Calculated properties

Q: What does rev-vdW-DF2 give for HBr on Si-terminated C54 TiSi2(111) with 18.4 preadsorbed Si atoms per nm² (lateral cell area: 1.36 nm²) (remark: the surface itself rearranges; the layer rearranges into a lower form than its reference; an adsorbed state may be short-lived; the layer is metastable)?
A: The Br-H bond length within the adsorbate is 1.51 Å.